First-principles data

The (010) surface of InGa<sub>3</sub>As<sub>3</sub>Sb in Cm (10.4 Å film) was studied in TPSS (remark: doubtful: it includes the strain energy of another functional's geometry), where its surface energy equals 0.43 J/m2. The (010) surface of WPSb in Cmc2<sub>1</sub> (6.0 Å film) was studied in PET-OMat-S (machine-learned potential), where its surface energy equals 0.87 J/m2. The (100) surface of ordered ZnS<sub>0.8</sub>Se<sub>0.2</sub> in Imm2 (3.8 Å film) was studied in r2SCAN, where its surface energy equals 0.41 J/m2. Within PET-MAD-S 1.6 (machine-learned potential), the (010) surface of Hf2ZrC3 in Immm (9.3 Å film) is found to have a surface energy of 1.82 J/m2. Within vdW-DF-cx, the (100) surface of MoRuAl<sub>4</sub> in Cmmm (6.8 Å film) (remark: doubtful: it includes the strain energy of another functional's geometry) is found to have a surface energy of 1.99 J/m2. The (001) surface of rutile hafnia (8.0 Å film) was studied in CHGNet 0.3.0 (machine-learned potential), where its surface energy equals 1.66 J/m2. The (110) surface of TiTaC in Imma (4.3 Å film) was studied in r2SCAN (remark: doubtful: it includes the strain energy of another functional's geometry), where its surface energy equals 2.14 J/m2. Within SevenNet-l3i5+D3(BJ) (machine-learned potential), the (11-20) surface of zinc germanium nitride in R3m (9.7 Å film) is found to have a surface energy of 1.51 J/m2. Within PBEsol, the (100) surface of Cu2As in P4/nmm (3.7 Å film) is found to have a surface energy of 0.89 J/m2. Within PBE, the (10-10) surface of AgLiCl<sub>2</sub> in R-3m (4.3 Å film) (remark: doubtful: it includes the strain energy of another functional's geometry) is found to have a surface energy of 0.16 J/m2. The (001) surface of m-zirconium dioxide (8.0 Å film) was studied in rSCAN (remark: doubtful: it includes the strain energy of another functional's geometry), where its surface energy equals 1.49 J/m2. In experiments on ZrO2 (monoclinic, P21/c), the mean surface energy is 3.4 J/m² (surface enthalpy, anhydrous surface, averaged over facets, calorimetry on nanoparticles). The (11-20) surface of CdBe<sub>4</sub>S<sub>3</sub>Se<sub>2</sub> in R3m (7.2 Å film) was studied in LAK (remark: doubtful: it includes the strain energy of another functional's geometry), where its surface energy equals 0.33 J/m2. Within LDA, the (11-20) surface of ordered CdSe<sub>0.5</sub>Te<sub>0.5</sub> in P3m1 (11.0 Å film) is found to have a surface energy of 0.32 J/m2. Within PBE, the (100) surface of Hg<sub>2</sub>ZnTe<sub>3</sub> in Imm2 (9.1 Å film) is found to have a surface energy of 0.13 J/m2. Within AM05, the (101) surface of MoCo in P4/mmm (12.8 Å film) (remark: doubtful: it includes the strain energy of another functional's geometry) is found to have a surface energy of 3.05 J/m2. Within SevenNet-l3i5 (machine-learned potential), the (001) surface of copper disulfide in Pa-3 (11.6 Å film) is found to have a surface energy of 0.14 J/m2.